Rh₂Zn₂Ga (P4/mbm, No. 127)
functional: r2SCAN meta-GGA
Ga 4p orbital occupancy per atom: 2.3
normalized first moment of the occupied Ga 4p projected density of states about EF: -4.03 eV

CsN₂F (C2/m, No. 12)
functional: r2SCAN+rVV10
Cs 5p orbital occupancy per atom: 6.0
occupied Cs 5p band center relative to the valence band maximum: -5.89 eV
N 2p orbital occupancy per atom: 3.0
occupied N 2p band center relative to the valence band maximum: -6.19 eV
F 2p orbital occupancy per atom: 5.9
occupied F 2p band center relative to the valence band maximum: -0.58 eV